At the scalar-relativistic Hartree-Fock level, an isolated pair of neutral Co and Bi atoms (lowest electronic state found, spin-unrestricted) (remark: unlike r2SCAN's) shows a net number of unpaired spins (1 Å apart) of 0.00, a net number of unpaired spins (1.3 Å apart) of 4, a net number of unpaired spins (1.4 Å apart) of 4, a net number of unpaired spins (1.6 Å apart) of 4 and a net number of unpaired spins (2.2 Å apart) of 2. According to scalar-relativistic PBE0, an isolated pair of neutral Ga and Au atoms (lowest electronic state found, spin-unrestricted) (remark: unlike r2SCAN's) has a net number of unpaired spins (1.2 Å apart) of 0.00. At the scalar-relativistic MP2 level, an isolated neutral Ti–Ga atom pair (for the lowest-energy unrestricted determinant found) (remark: unlike r2SCAN's) shows a net number of unpaired spins (0.35 Å apart) of 1, a net number of unpaired spins (0.45 Å apart) of 1 and a net number of unpaired spins (1.8 Å apart) of 1. According to scalar-relativistic Hartree-Fock, an isolated pair of neutral Na and Fe atoms (lowest electronic state found, spin-unrestricted) (remark: unlike r2SCAN's) has a net number of unpaired spins (2.2 Å apart) of 5 and a net number of unpaired spins (2.4 Å apart) of 5. At the scalar-relativistic Hartree-Fock level, an isolated neutral Te–Pb atom pair (for the lowest-energy unrestricted determinant found) (remark: unlike r2SCAN's) shows a net number of unpaired spins (0.45 Å apart) of 4, a net number of unpaired spins (0.7 Å apart) of 4 and a net number of unpaired spins (0.9 Å apart) of 2. At the scalar-relativistic PBE0 level, an isolated neutral As–Lu atom pair (for the lowest-energy unrestricted determinant found) (remark: unlike r2SCAN's) shows a net number of unpaired spins (1.2 Å apart) of 0.00. At the scalar-relativistic r2SCAN level, an isolated pair of neutral Si atoms (lowest electronic state found, spin-unrestricted) shows a net number of unpaired spins (1.3 Å apart) of 0.00, a net number of unpaired spins (1.4 Å apart) of 0.00, a net number of unpaired spins (1.5 Å apart) of 0.00, a net number of unpaired spins (1.6 Å apart) of 0.00, a net number of unpaired spins (1.8 Å apart) of 2 and a net number of unpaired spins (2 Å apart) of 2. At the scalar-relativistic PBE0 level, an isolated neutral Si–Sr atom pair (for the lowest-energy unrestricted determinant found) (remark: unlike r2SCAN's) shows a net number of unpaired spins (0.7 Å apart) of 0.00. According to scalar-relativistic r2SCAN, an isolated neutral Ar–Mn atom pair (for the lowest-energy unrestricted determinant found) has a net number of unpaired spins (1.1 Å apart) of 3, a net number of unpaired spins (1.2 Å apart) of 3, a net number of unpaired spins (1.3 Å apart) of 3, a net number of unpaired spins (1.4 Å apart) of 3, a net number of unpaired spins (1.5 Å apart) of 3 and a net number of unpaired spins (1.6 Å apart) of 5. According to scalar-relativistic r2SCAN, an isolated pair of neutral H atoms (lowest electronic state found, spin-unrestricted) has a net number of unpaired spins (0.25 Å apart) of 0.00, a net number of unpaired spins (0.3 Å apart) of 0.00, a net number of unpaired spins (0.35 Å apart) of 0.00, a net number of unpaired spins (0.4 Å apart) of 0.00, a net number of unpaired spins (0.45 Å apart) of 0.00 and a net number of unpaired spins (0.5 Å apart) of 0.00. According to scalar-relativistic r2SCAN, an isolated neutral Ge–Pt atom pair (for the lowest-energy unrestricted determinant found) has a net number of unpaired spins (0.8 Å apart) of 2, a net number of unpaired spins (0.9 Å apart) of 2, a net number of unpaired spins (1 Å apart) of 2, a net number of unpaired spins (1.1 Å apart) of 2, a net number of unpaired spins (1.2 Å apart) of 0.00 and a net number of unpaired spins (1.3 Å apart) of 0.00. According to scalar-relativistic ωB97M-V, an isolated pair of neutral Cl and Rb atoms (lowest electronic state found, spin-unrestricted) (remark: unlike r2SCAN's) has a net number of unpaired spins (1.1 Å apart) of 0.00.